{"compound": "HfZr6N7", "space_group": "C2/m", "system": "neutral O_{i}, 28-atom cell, chemical potentials of the pure elements", "method": "hybrid DFT (HSE06)", "remark": "doubtful: it includes the strain energy of another functional's geometry", "energy of formation [eV]": -0.6}
{"compound": "ZrTi4Fe5", "space_group": "P4/mmm", "system": "(110)-oriented surface, thickness t = 8.4 Å", "method": "DFT (r2SCAN)", "average nearest-neighbor distance ⟨d_NN⟩ [Å]": 2.469, "distance between the top and bottom atomic planes of the slab [Å]": 6.967, "shortest nearest-neighbor distance [Å]": 2.389}
{"compound": "Mn2CoSn", "space_group": "F-43m", "system": "(110)-oriented surface, thickness t = 6.3 Å", "method": "optPBE-vdW", "E_vac − E_F [eV]": 4.6}
{"compound": "dicopper oxide (Cu2O)", "space_group": "Pn-3m", "system": "In_{Cu}, sublattice concentration 1/32", "measured": "undoped Cu2O (Pn-3m): band gap = 2.1 eV (298 K)", "method": "DFT (r2SCAN)", "calculated maximum gap around the Fermi energy [eV]": 0.792, "calculated gap between the highest occupied and lowest unoccupied levels [eV]": 0.792}